formula; case; theory; me* [m_e]
alpha-Mg2C3; (001) biaxial strain, ε∥ = +2%, ε⊥ = 0; LMBJ; 0.52